First-principles data

Within transition-state theory on r²SCAN+rVV10, the reaction N-H* + Ru(dmbd)(CO)3 → N-Ru(CO)3(dmbd·H)* (Ru(dmbd)(CO)3 = tricarbonyl(2,3-dimethylbutadiene)ruthenium) on dimerized Si(100)-(2×1) slab bearing one NH₂ per dimer along one side of the row and one H per dimer along the other (in-plane cell area 1.18 nm², pressure of the gas 10 Pa) (remark: this method missed its lab check on sticking probabilities; a lower path may exist; with estimated vibrations) is found to have a log10 of the first-order pre-exponential factor for reaction of the adsorbed species in s⁻¹ at 250 °C of 12.4 and a log10(k/s⁻¹) from the adsorbed state at 250 °C of -3.2.
The reaction [C2H6N]* + Ru(acac)2(CO)2 → [C2H6N]Ru(acac)2(CO)* + CO (Ru(acac)2(CO)2 = bis(acetylacetonato)dicarbonylruthenium) at a full inhibitor layer of bis(dimethylamino)dimethylsilane (bound by SiMe2(NMe2)2 → SiC4H12N* + C2H6N*; 1.1 per nm²) on bare (100) face of TiN (in-plane cell area 1.78 nm², pressure of the gas 10 Pa) was studied in transition-state theory on optB88-vdW//r²SCAN+rVV10 (remark: not checked against measurements; a structure isn't fully relaxed; from a constrained structure, not a true saddle; the true top may be higher; with estimated vibrations), where its lg(r_net / s⁻¹) per site, competing pathways excluded, T = 150 °C equals -18.8, its lg(r_net / s⁻¹) per site, competing pathways excluded, T = 250 °C equals -16.2 and its lg(r_net / s⁻¹) per site, competing pathways excluded, T = 350 °C equals -14.4.
The reaction O-H* + CoCp(CO)2 → O-Co(CO)2* + CpH (CoCp(CO)2 = dicarbonyl(cyclopentadienyl)cobalt) at a full inhibitor layer of acetic acid (bound by AcOH + OH* → C2H3O2* + H2O; 3.4 per nm²) on amorphous SiO₂ with 4.1 OH per 100 Å² of surface (in-plane cell area 1.45 nm², pressure of the gas 10 Pa) was studied in transition-state theory on r²SCAN+rVV10 (remark: not checked against measurements; from a constrained structure, not a true saddle; one patch of a glass that a learned potential made; the slab has a lower form; with estimated vibrations), where its log10 of the first-order pre-exponential factor for reaction of the adsorbed species in s⁻¹ at 250 °C equals 12.8 and its log10(k/s⁻¹) from the adsorbed state at 250 °C equals -14.6.
The reaction O-[C2H6ClSi]* + HfCl4 → O-HfCl3* + [C2H6ClSi]Cl at a full inhibitor layer of dichlorodimethylsilane (bound by SiMe2Cl2 + H* → SiC2H6Cl* + HCl; 3.3 per nm²), less one molecule per cell, on amorphous HfO₂ with 6.7 OH per 100 Å² of surface (in-plane cell area 1.19 nm², pressure of the gas 10 Pa) was studied in transition-state theory on optB88-vdW//r²SCAN+rVV10 (remark: not checked against measurements; an unconfirmed saddle; one patch of a glass that a learned potential made; other bonds change too; with estimated vibrations), where its lg(r_net / s⁻¹) per site, competing pathways excluded, T = 150 °C equals -8.4, its lg(r_net / s⁻¹) per site, competing pathways excluded, T = 250 °C equals -7.0 and its lg(r_net / s⁻¹) per site, competing pathways excluded, T = 350 °C equals -6.0.
Pentakis(dimethylamido)tantalum adsorbed on a full inhibitor layer of butanethiol (bound by BuSH → C4H9S* + ½ H2; 6.1 per nm²) on W(110) (clean surface) (cell footprint 1.48 nm²) was studied in transition-state theory on optB88-vdW//r²SCAN+rVV10 (remark: not checked against measurements; with estimated vibrations), where its log10[k_des,mol (s⁻¹)] at 150 °C equals 12.1.
The reaction [C4H9S]* + HfCl4 → Cl* + [C4H9S]HfCl3 at a full inhibitor layer of butanethiol (bound by BuSH → C4H9S* + ½ H2; 5.9 per nm²) on bare Cu(100) (1.01 nm² cell) was studied in r²SCAN+rVV10 (remark: not checked against measurements; a higher saddle may lie on the way; from a constrained structure, not a true saddle; the true top may be higher), where its ETS relative to the separated reactants equals 1.73 eV and its activation barrier from the adsorbed state equals 2.07 eV.
The reaction [C4H10Si]* + Ru(tmm)(CO)3 → [C4H10Si]Ru(tmm)(CO)2* + CO (Ru(tmm)(CO)3 = tricarbonyl(trimethylenemethane)ruthenium) at a full inhibitor layer of butylsilane (bound by SiH3(nBu) → SiC4H10* + H2; 6.3 per nm²) on Ru(0001) (clean surface) (in-plane cell area 1.57 nm², pressure of the gas 10 Pa) was studied in transition-state theory on optB88-vdW//r²SCAN+rVV10 (remark: not checked against measurements; from a constrained structure, not a true saddle; the final products' energy is unknown; the reference layer relaxed to a lower form; with estimated vibrations), where its lg(r_net / s⁻¹) per site, competing pathways excluded, T = 150 °C equals -105.7, its lg(r_net / s⁻¹) per site, competing pathways excluded, T = 250 °C equals -85.7 and its lg(r_net / s⁻¹) per site, competing pathways excluded, T = 350 °C equals -72.1.